First-principles data

Task: estimate the PBEsol result for Sc4RhIn (space group F-43m) (wavelength: 633, thickness: 10).
Answer: b* 6, CIELAB chroma C*ab 6, flat-surface solar absorptance 43 %, visible light transmittance of a film 10 nm thick 24 %, width of the energy window where the principal components of Re ε differ in sign 0.00 eV and reflectance contrast between polarisations at 633 nm 0 points